We ran r2SCAN+rVV10 on BiCdO2I (Amm2, #38) and found that its ν of the most intense IR absorption is 298 1/cm, its integrated intensity of the strongest infrared band is 1546 km/mol per formula unit, its total integrated infrared absorption intensity per unit volume is 34.43 km/mol per Å³, its IR intensity ratio I_max/ΣI is 42 % and its frequency of the highest optical mode at q = 0 neglecting LO–TO splitting is 461 1/cm.

When RbAuSe (Cmcm) is calculated with r2SCAN+rVV10, the ν of the most intense IR absorption is 222 1/cm, the integrated intensity of the strongest infrared band is 48 km/mol per formula unit, the total integrated infrared absorption intensity per unit volume is 1.61 km/mol per Å³, the IR intensity ratio I_max/ΣI is 32 % and the frequency of the highest optical mode at q = 0 neglecting LO–TO splitting is 235 1/cm.

When NOCl2 (P21, #4) is calculated with r2SCAN+D4, the ν of the most intense IR absorption is 2044 1/cm, the integrated intensity of the strongest infrared band is 359 km/mol per formula unit, the total integrated infrared absorption intensity per unit volume is 21.82 km/mol per Å³, the IR intensity ratio I_max/ΣI is 19 % and the frequency of the highest optical mode at q = 0 neglecting LO–TO splitting is 2044 1/cm.

When Al3CrO6 (R-3c, #167) is calculated with PBEsol+U, the ν of the most intense IR absorption is 552 1/cm, the integrated intensity of the strongest infrared band is 2190 km/mol per formula unit, the total integrated infrared absorption intensity per unit volume is 94.76 km/mol per Å³, the IR intensity ratio I_max/ΣI is 26 % and the frequency of the highest optical mode at q = 0 neglecting LO–TO splitting is 764 1/cm.